DFT results

With LAK on r2SCAN geometries, we obtain for an O atom (bonded to 1 In, 1 Ga and 1 Zn; 2.68 Å from the defect) at interstitial H (charge -1; as a hydroxyl; nearest metals Ga at 2.4 Å, Ga at 2.7 Å, In at 2.8 Å, In at 3.0 Å and Ga at 3.1 Å) in In-Ga-Zn oxide (amorphous, 1:4:1 metal atomic ratio) (remark: such values missed their lab check; a learned potential made the glass; metals trap two of the electrons, and in HSE06 such forms are almost never as stable as charge +1; the sign means little, as η is near 1) a ¹⁷O QCC (C_Q) of -4.34 MHz.

With HSE06 on r2SCAN geometries, we obtain for an O atom (bonded to 2 Ga and 1 Zn at 1.84 to 1.92 Å) in Ga-Zn-O in the amorphous phase (Ga:Zn at. ratio 5:1) (defect-free, quenched sample 5) (remark: such values missed their lab check; a learned potential made the glass) a ¹⁷O QCC (C_Q) of 4.89 MHz.

With HSE06 on r2SCAN geometries, we obtain for an O atom (bonded to 3 In at 2.10 to 2.11 Å) in amorphous-phase In<sub>2</sub>O<sub>3</sub> (defect-free, quenched sample 5) (remark: such values missed their lab check; a learned potential made the glass) a ¹⁷O QCC (C_Q) of 5.12 MHz.

With HSE06 on r2SCAN geometries, we obtain for an O atom (bonded to 3 Ga; 2.97 Å from the defect) at an O vacancy holding one H (charge +1; as H on metal; the missing O was bonded to 4 Ga; nearest metals Ga at 1.9 Å, Ga at 2.2 Å, Ga at 2.3 Å, Ga at 2.5 Å and Ga at 3.3 Å) in In-Ga-O in the amorphous phase (In:Ga at. ratio 1:5) (remark: such values missed their lab check; a learned potential made the glass) a ¹⁷O QCC (C_Q) of 5.29 MHz.

Calculations on an O atom (bonded to 3 In and 1 Zn at 2.04 to 2.39 Å) in In-Zn-O in the amorphous phase (In:Zn at. ratio 5:1) (defect-free, quenched sample 3) with HSE06 on r2SCAN geometries (remark: such values missed their lab check; a learned potential made the glass) yield a ¹⁷O QCC (C_Q) of 3.96 MHz.

With HSE06 on r2SCAN geometries, we obtain for an O atom (bonded to 3 Ga at 1.82 to 2.19 Å) in amorphous-phase Ga<sub>2</sub>O<sub>3</sub> (defect-free, quenched sample 6) (remark: such values missed their lab check; a learned potential made the glass; the sign means little, as η is near 1) a ¹⁷O QCC (C_Q) of 4.84 MHz.

With LAK on r2SCAN geometries, we obtain for an O atom (bonded to 2 In and 2 Zn; 3.26 Å from the defect) at an O vacancy holding one H (charge -1; as H on metal; the missing O was bonded to 4 In; nearest metals In at 1.8 Å, In at 1.9 Å, In at 2.1 Å, In at 2.8 Å and Ga at 3.7 Å) in In-Ga-Zn oxide (amorphous, 5:1:3 metal atomic ratio) (remark: such values missed their lab check; a learned potential made the glass; it may ionize in a larger cell; metals trap two of the electrons, and in HSE06 such forms are almost never as stable as charge +1) a ¹⁷O QCC (C_Q) of 2.46 MHz.

With DFT (r2SCAN), we obtain for an O atom (bonded to 4 Zn; 3.37 Å from the defect) at interstitial H (charge +1; as a hydroxyl; nearest metals Ga at 2.4 Å, Zn at 2.6 Å, Zn at 2.6 Å, Ga at 2.8 Å and Zn at 3.1 Å) in In-Ga-Zn oxide (amorphous, 1:3:6 metal atomic ratio) (remark: such values missed their lab check; a learned potential made the glass) a ¹⁷O QCC (C_Q) of 2.22 MHz and a quadrupolar asymmetry parameter η<sub>Q</sub> of 0.44.

Calculations on an O atom (bonded to 2 In and 2 Ga; 2.63 Å from the defect) at an O vacancy holding one H (charge -1; as H on metal; the missing O was bonded to 2 In and 1 Ga; nearest metals Ga at 1.8 Å, In at 2.0 Å, In at 2.4 Å, In at 3.4 Å and In at 3.5 Å) in amorphous In-Ga oxide (In:Ga = 2:1) with HSE06 on r2SCAN geometries (remark: such values missed their lab check; a learned potential made the glass; it may ionize in a larger cell; metals trap two of the electrons, and in HSE06 such forms are almost never as stable as charge +1; includes a lasting rearrangement of the glass) yield a ¹⁷O QCC (C_Q) of 1.87 MHz.

With DFT (r2SCAN), we obtain for an O atom (bonded to 1 Ga and 3 Zn; 3.78 Å from the defect) at interstitial H (charge +1; as a hydroxyl; nearest metals Zn at 2.4 Å, Zn at 2.6 Å, Zn at 3.1 Å, Ga at 3.1 Å and Zn at 3.1 Å) in Ga-Zn-O in the amorphous phase (Ga:Zn at. ratio 1:5) (remark: such values missed their lab check; a learned potential made the glass) a ¹⁷O QCC (C_Q) of -3.25 MHz and a quadrupolar asymmetry parameter η<sub>Q</sub> of 0.76.

Calculations on an O atom (bonded to 1 In, 2 Ga and 1 Zn; to 2 Ga and 1 Zn without the defect; 2.78 Å from the defect) at an O vacancy holding one H (charge +1; as H on metal; the missing O was bonded to 1 In and 2 Ga; nearest metals Ga at 1.9 Å, In at 2.1 Å, Ga at 2.4 Å, Zn at 2.8 Å and In at 3.6 Å) in In-Ga-Zn oxide (amorphous, 1:2:1 metal atomic ratio) with HSE06 on r2SCAN geometries (remark: such values missed their lab check; a learned potential made the glass) yield a ¹⁷O QCC (C_Q) of 2.19 MHz.

Calculations on an O atom (bonded to 2 In, 1 Ga and 1 Zn at 1.88 to 2.53 Å) in In-Ga-Zn oxide (amorphous, 3:1:1 metal atomic ratio) (defect-free, quenched sample 6) with HSE06 on r2SCAN geometries (remark: such values missed their lab check; a learned potential made the glass; the sign means little, as η is near 1) yield a ¹⁷O QCC (C_Q) of 2.94 MHz.

Calculations on an O atom (bonded to 3 Ga; 3.10 Å from the defect) at an O vacancy holding two H (charge +2; as one H on metal and a hydroxyl; the missing O was bonded to 1 In and 2 Ga; nearest metals Ga at 1.8 Å, In at 2.2 Å, Ga at 2.5 Å, Ga at 3.4 Å and Ga at 3.8 Å) in In-Ga-Zn oxide (amorphous, 2:3:1 metal atomic ratio) with DFT (r2SCAN) (remark: such values missed their lab check; a learned potential made the glass) yield a ¹⁷O QCC (C_Q) of 5.44 MHz and a quadrupolar asymmetry parameter η<sub>Q</sub> of 0.52.

Calculations on an O atom (bonded to 3 In and 1 Zn; 3.46 Å from the defect) at an O vacancy holding one H (charge -1; as H on metal; the missing O was bonded to 2 In and 2 Zn; nearest metals Zn at 1.9 Å, In at 2.1 Å, Zn at 2.4 Å, In at 2.5 Å and Zn at 2.9 Å) in amorphous In-Zn oxide (In:Zn = 1:2) with DFT (r2SCAN) (remark: such values missed their lab check; a learned potential made the glass; it may ionize in a larger cell; metals trap two of the electrons, and in HSE06 such forms are almost never as stable as charge +1; includes a lasting rearrangement of the glass; the sign means little, as η is near 1) yield a ¹⁷O QCC (C_Q) of -2.76 MHz and a quadrupolar asymmetry parameter η<sub>Q</sub> of 0.96.

Calculations on an O atom (bonded to 1 In and 2 Zn; to 1 In and 3 Zn without the defect; 3.08 Å from the defect) at an O vacancy (charge 0; the missing O was bonded to 2 In and 2 Zn; nearest metals In at 1.3 Å, Zn at 2.1 Å, In at 2.4 Å, Zn at 3.1 Å and Zn at 3.1 Å) in In-Ga-Zn oxide (amorphous, 2:1:3 metal atomic ratio) with DFT (r2SCAN) (remark: such values missed their lab check; a learned potential made the glass) yield a ¹⁷O QCC (C_Q) of 4.79 MHz and a quadrupolar asymmetry parameter η<sub>Q</sub> of 0.54.

With HSE06 on r2SCAN geometries, we obtain for an O atom (bonded to 3 In and 1 Zn at 1.87 to 2.42 Å) in amorphous In-Ga-Zn oxide (In:Ga:Zn = 2:1:1) (defect-free, quenched sample 8) (remark: such values missed their lab check; a learned potential made the glass) a ¹⁷O QCC (C_Q) of 2.54 MHz.